A Te_Bi center in cubic Y₄Sb₃Bi (space group No. 221) (1 in 4) was studied in PBEsol (remark: doubtful), where its substitution energy equals -1.28 eV.
A neutral Va_O center in cubic Ca₆Sn₂O (space group No. 225) (36-atom cell, from the pure elements) was studied in SevenNet-0 (machine-learned potential), where its E_form equals 6.79 eV.
Within r2SCAN, a neutral Va_W center in tetragonal Ti₂W₂N₃ (space group No. 139) (35-atom cell) is found to have a density of states within about 0.4 eV of the Fermi energy of 0.383 states/eV per atom.
A neutral Va_N center (next to 1 Al and 3 Sc) in monoclinic Sc₂Ga₃Al₃N₈ (space group No. 6) (32-atom cell) was studied in HSE06, where its calculated HOMO-LUMO energy gap ΔE_HL equals 1.006 eV, its net spin magnetisation per cell equals 1 Bohr magnetons and its largest atomic spin magnetic moment equals 0.175 Bohr magnetons.
Within N12, a S_As center (next to 1 As) in orthorhombic InAlAs₂ (space group No. 38) (1 in 18) is found to have a density of states within about 0.4 eV of the Fermi energy of 0.346 states/eV per atom.
Within HSE06, orthorhombic Ag₂GeTe₃ (010) (space group No. 36) (11.4 Å film) is found to have an E_vac − E_VBM of 5.46 eV.
tetragonal Cr₂CoNi₅ (space group No. 139) was studied in PBEsol (remark: doubtful), where its magnetization M equals 0.41 μB/atom.
orthorhombic NdPdGe₂ (space group No. 63) was studied in PBEsol, where its atomic volume equals 20.0 A^3/atom.